compound & symmetry & case & functional & remark & result \\
\hline
HgSn3TeSe3 & Amm2, orthorhombic & constrained to the PbSn3TeSe3 lattice & r2SCAN & - & average nearest-neighbor distance 2.931 angstrom; average distance from the Hg site to its 6 nearest neighbors 3.124 angstrom \\
C10H6Br2AgI4N2 & P-1, triclinic & constrained to the C10H6Br2CuI4N2 lattice & r²SCAN+D3(BJ) & - & average nearest-neighbor distance 1.474 angstrom; average distance from the Ag site to its 2 nearest neighbors 2.141 angstrom \\
CaTiRhP2 & I-4m2 & on the lattice of CaMnRhP2 & PBEsol & - & average nearest-neighbor distance 2.435 angstrom; average distance from the Ti site to its 4 nearest neighbors 2.357 angstrom \\
Pt5CuAl4 & P4/mmm, tetragonal & constrained to the Ni5CuAl4 lattice & r2SCAN & - & average nearest-neighbor distance 2.456 angstrom; average Pt-site bond length (first coordination sphere) 2.609 angstrom \\
FeCo2Ni & I4/mmm, tetragonal & constrained to the FePt2Ni lattice & PBEsol & - & average nearest-neighbor distance 2.627 angstrom; average distance from the Co site to its 12 nearest neighbors 2.649 angstrom \\
CaPd2SiP & I4mm, tetragonal & +1% strain along the [100] axis, no transverse cell relaxation & r2SCAN & - & average nearest-neighbor distance 2.501 angstrom; shortest Si nearest-neighbour distance 2.242 angstrom; maximum first-shell bond length around silicon 2.454 angstrom \\
PdCu2Al3 & P4/mmm, tetragonal & (001) in-plane biaxial strain of +1.6%, no out-of-plane cell relaxation & r2SCAN & - & average nearest-neighbor distance 2.611 angstrom; shortest Al nearest-neighbour distance 2.593 angstrom; maximum first-shell bond length around aluminum 3.099 angstrom \\
AgAlO2 & Pna21 & +1.5% uniaxial strain along [010], other dimensions held & r2SCAN & - & average nearest-neighbor distance 1.916 angstrom; shortest Al nearest-neighbour distance 1.761 angstrom; maximum first-shell bond length around aluminum 1.769 angstrom \\
Ti4MoPt3 & P4/mmm, tetragonal & constrained to the Ti4MoCo3 lattice & r2SCAN & - & average nearest-neighbor distance 2.593 angstrom; average distance from the Pt site to its 14 nearest neighbors 2.786 angstrom \\
Cu3InSn3Bi & Pmm2 & on the lattice of Au3InSn3Bi & PBEsol & doubtful: a control may not isolate what it is meant to, or may not be quite as described & average nearest-neighbor distance 2.679 angstrom; average distance from the Cu site to its 6 nearest neighbors 2.805 angstrom \\
Sr3GeO & Pnma, orthorhombic & +2.4% strain along the [010] axis, no transverse cell relaxation & r2SCAN & - & average nearest-neighbor distance 2.709 angstrom; shortest Sr nearest-neighbour distance 2.570 angstrom; maximum first-shell bond length around strontium 2.629 angstrom \\
Ge7C & Pmm2, orthorhombic & (010) in-plane biaxial strain of +3%, no out-of-plane cell relaxation & r2SCAN & - & average nearest-neighbor distance 2.267 angstrom; shortest Ge nearest-neighbour distance 2.044 angstrom; maximum first-shell bond length around germanium 2.548 angstrom \\
Ti4FeAl5 & P4/mmm & on the lattice of Mn4FeAl5 & PBEsol & - & average nearest-neighbor distance 2.508 angstrom; average Ti-site bond length (first coordination sphere) 2.694 angstrom \\
MnPtSe3S & Pm, monoclinic & ++− spin pattern & rev-vdW-DF2 & - & average nearest-neighbor distance 2.413 angstrom \\
Al6Te2Se3S & P3m1, trigonal & (0001) in-plane biaxial strain of +2%, no out-of-plane cell relaxation & HSE06+D3 & - & average nearest-neighbor distance 2.511 angstrom; shortest Te nearest-neighbour distance 2.620 angstrom; maximum first-shell bond length around tellurium 2.620 angstrom \\
monoclinic aluminum niobate & - & shear strain of +4.5% between the [100] and [010] directions & HSE06 & - & average nearest-neighbor distance 1.854 angstrom; shortest Nb nearest-neighbour distance 1.780 angstrom; maximum first-shell bond length around niobium 2.304 angstrom \\